DFT results

1. InAgScY (#216), neutral Sc-site vacancy, 32-atom cell: DFT-r2SCAN near-Fermi-level density of states (DOS, window half-width ≈ 0.4 eV) 0.692 states/eV per atom
2. Pt2RhSc (#123), W-for-Sc substitution, 1 in 8: SOGGA11 near-Fermi-level density of states (DOS, window half-width ≈ 0.4 eV) 0.751 states/eV per atom
3. AlTaY (#129): rev-vdW-DF2 near-Fermi-level density of states (DOS, window half-width ≈ 0.4 eV) 0.915 states/eV per atom
4. GeSi4C (#44), neutral C on the Si site (next to 1 Ge and 3 Si), 30-atom cell: DFT-PBEsol near-Fermi-level density of states (DOS, window half-width ≈ 0.4 eV) 0.047 states/eV per atom
5. Cu7LaO12 (#204), neutral La on the Cu site (6-fold site), 40-atom cell: DFT-PBEsol near-Fermi-level density of states (DOS, window half-width ≈ 0.4 eV) 0.354 states/eV per atom
6. Zr6C5 (#12), neutral C-site vacancy (site 1 of 3), 33-atom cell: DFT-r2SCAN near-Fermi-level density of states (DOS, window half-width ≈ 0.4 eV) 0.299 states/eV per atom
7. SnSTe (Imma), neutral Te vacancy, 36-atom cell: HSE03 near-Fermi-level density of states (DOS, window half-width ≈ 0.4 eV) 0.193 states/eV per atom
8. Ti2WTa2C5 (R-3m): r²SCAN+SOC near-Fermi-level density of states (DOS, window half-width ≈ 0.4 eV) 0.311 states/eV per atom